revPBE+D3(BJ) run on Cd5S3Se2 (Cm) (remark: doubtful: it includes the strain energy of another functional's geometry) finished: formation energy per atom = -0.65 eV per atom
MACE-MPA-0 (machine-learned potential) run on GeHfO8TiZr (P2) (remark: doubtful: the cell and its end members may not have kept one structure) finished: excess enthalpy over a mechanical mixture of P2 Hf2ZrTiO8 and P2 Ge2ZrTiO8 = 6.691 meV per atom
DFT (PBEsol) run on Mn-Fe compound MnFe6 (C2/m), (001) surface plane, slab thickness = 14.4 Å (remark: doubtful) finished: computed energy band gap = 0.00 eV
DFT (PBEsol) run on (001) scheelite strontium tungsten oxide surface, slab thickness = 8.9 Å finished: electron affinity χ = 2.91 eV
r2SCAN meta-GGA run on Ge3Si2Sn (P3m1), neutral silicon antisite on the germanium site (next to 4 Si), supercell of 24 atoms finished: mean outward relaxation of the nearest neighbours around the defect = -0.033 Å, largest host-atom relaxation distance = 0.038 Å
DFT-LDA run on TaSnSe4 (P2/m), sheet, 2 layers finished: work function φ = 5.67 eV
DFT (PBEsol) run on GeO6Ti2 (C2) finished: V/N = 17.1 Å³ per atom
DFT-LDA run on (110) beta-YDS surface (C2/m), slab thickness = 5.4 Å (remark: doubtful: it includes the strain energy of another functional's geometry) finished: surface energy σ = 1.39 J/m²